Simulation summary

DFT-PBEsol run on CaLaPd4Ge2 (11-20) (P-6m2, #187), 4.3 Å film finished: electronic density of states near the Fermi level (within about 0.2 eV) = 0.558 states/eV per atom
DFT-r2SCAN run on Ti2ZnAl (P4/mmm, #123), Ti_Al^×, 32-atom cell finished: electronic density of states near the Fermi level (within about 0.4 eV) = 0.949 states/eV per atom
DFT-HSE06 run on Zr5In3 (110) (Fmmm, #69), 10.2 Å film finished: calculated band-gap energy = 0.00 eV
DFT-PBEsol run on MoPt2 (Immm) finished: electronic density of states near the Fermi level (within about 0.2 eV) = 0.613 states/eV per atom, mean Fermi speed = 5.324 10⁵ m/s
DFT-PBEsol run on BaCaPt2Ga2 (P-3m1, #164) finished: C33 = 62.52 GPa, C44 = 16.88 GPa, polycrystalline Poisson's ratio ν (Hill average) = 0.367, polycrystalline longitudinal sound velocity = 3.340 km/s, polycrystalline shear wave velocity = 1.531 km/s, Debye temperature derived from elastic moduli = 181.6 K
DFT-PBEsol run on CaMgCu (Pbcm) finished: electronic density of states near the Fermi level (within about 0.4 eV) = 0.514 states/eV per atom
DFT-HSE06 run on Zr3RuZn2 (P-3m1, #164) finished: calculated band-gap energy = 0.00 eV
DFT-PBEsol run on V4AlSe8 (F-43m, #216) finished: formation energy = -0.79 eV atom⁻¹
DFT-r2SCAN run on Y5NiSe4 (I4/m), C substituting for Se, 1 in 12 finished: electronic density of states near the Fermi level (within about 0.4 eV) = 0.593 states/eV per atom
DFT-PBEsol run on dicobalt germanide (Co2Ge) (P4/nmm, #129), (001) surface plane, 11.7 Å film finished: surface energy = 1.34 J m⁻²
DFT-PBEsol run on stannite-type Cu2ZnSiTe4, Sn_Si, 1 in 4 finished: calculated HOMO-LUMO gap = 0.000 eV
DFT-r2SCAN run on ordered V2Al2.5Ga0.5 (P-1, #2) finished: calculated band-gap energy = 0.00 eV